Calculated properties

DFT (r2SCAN) predicts that an extra Cl atom in amorphous W64B20N16 (mean over cells, without zero-point energy) (remark: not checked against measurements; a most stable site has a host atom moved to another place, and a lower one may have been missed; a learned potential made the glass) has a dissolution energy per atom from gaseous Cl2 at the most stable site of 0.84 eV.